| crystal | system | theory | remark | relative stacking energy (AbbA BaC set to zero) [meV per unit cell] | vdW gap d$_{vdW}$ (atomic plane to atomic plane) [angstrom] | potential step (top vacuum minus bottom vacuum) [mV] |
|---|---|---|---|---|---|---|
| bilayer of SnSSe (Se-Sn-S from the bottom) on GaSe midway between AbbA BaC and AbbA CbA stacking | site letters run upward, cations lowercase and anions uppercase, layers constrained to equal in-plane lattice constants | r²SCAN+rVV10 | not checked against measurements | 14.63 | 3.367 | -344.1 |